Simulation summary

rev-vdW-DF2 predicts that Mo(N(CH3)2)4 adsorbed on Mo(110) precovered with 9.1 O per nm² (1.75 nm² cell) has a shortest bond from adsorbate Mo to surface Mo of 2.74 Å, a shortest bond from adsorbate N to surface Mo of 2.18 Å, a shortest bond from adsorbate H to surface Mo of 2.17 Å, a longest Mo-N bond length within the adsorbate of 2.13 Å and a longest C-N bond length within the adsorbate of 1.49 Å.